DFT-PBEsol predicts that a single tungsten adatom on Ru(0001) whose surface layer is a quarter Ni (remark: not checked against measurements; the added element's arrangement is assumed) has an E_a for hopping along the fast-diffusion direction of 0.828 eV.

DFT-PBEsol predicts that a single molybdenum adatom on W(110) whose surface layer is a quarter Sn (remark: not checked against measurements; the added element's arrangement is assumed) has an E_a for hopping along the fast-diffusion direction of 1.905 eV and an adatom–surface atom exchange barrier, E_ex of 2.104 eV.

DFT-PBEsol predicts that a single Cu adatom on Cu(111) under 3% biaxial tensile strain (remark: not checked against measurements) has an E_a for hopping along the fast-diffusion direction of 0.066 eV.

r2SCAN+rVV10 gives an isolated Cu adatom on a pseudomorphic W monolayer on Mo(110) (remark: not checked against measurements; the added element's arrangement is assumed) an E_a for hopping along the fast-diffusion direction of 0.341 eV.